Compound & Space group & Method & Result \\
\hline
Ta$_{2}$SiP & P4mm, #99 & PBEsol & C13 128.9 GPa; C33 309.9 GPa; C44 81.92 GPa; directionally averaged bare plasma frequency 4.441 eV; basal-plane Drude plasma energy ħω_p 4.956 eV; c-axis Drude plasma frequency 3.170 eV \\
SnIn$_{2}$F$_{4}$ & I4/mmm, #139 & r2SCAN+rVV10 & C13 22.21 GPa; C33 44.05 GPa; C44 21.18 GPa; Poisson's ratio (Voigt–Reuss–Hill average) 0.286 \\
CuPt$_{2}$W & P4/mmm, #123 & HISS+SOC & C13 190.0 GPa; C33 312.4 GPa; C44 150.2 GPa; Poisson's ratio (Voigt–Reuss–Hill average) 0.287; isotropic aggregate V$_{P}$ 4.706 km s⁻¹; polycrystalline transverse sound velocity 2.572 km s⁻¹ \\
Ag$_{2}$Y$_{2}$Sr$_{3}$O$_{5}$Se$_{2}$ & I4/mmm, #139 & PBEsol & C13 51.93 GPa; C33 110.2 GPa; C44 29.03 GPa; Poisson's ratio (Voigt–Reuss–Hill average) 0.339; isotropic aggregate V$_{P}$ 4.604 km s⁻¹; polycrystalline transverse sound velocity 2.274 km s⁻¹ \\